When Na on Mg's site next to Na on Mg's site in MgO (Fm-3m) (charge 0, spin 1, about D2h symmetry, nucleus: Mg with 6 O at 2.03 to 2.12 Å, 2.05 Å from the atom with the most spin, mean of 4 alike) is calculated with DFT-HSE06 (remark: HSE06, which gave the structure, may spread the hole too far; the isotropic part lacks core polarization), the ²⁵Mg Fermi contact term a_iso is 2.60 MHz and the b(²⁵Mg) = (A∥ − a)/2 is -0.26 MHz.

We ran DFT-HSE06 on a substitutional Mg impurity at the Al site paired with a substitutional Mg impurity at the Al site (Mg_Al–Mg_Al) in aluminum nitride (charge +1, spin 3/2, about C1 symmetry, nucleus: Mg with 4 N at 1.97 to 2.13 Å, part of the defect, 2.05 Å from the atom with the most spin) (remark: the isotropic part lacks core polarization) and found that its ²⁵Mg Fermi contact term a_iso is 5.06 MHz and its b(²⁵Mg) = (A∥ − a)/2 is -0.73 MHz.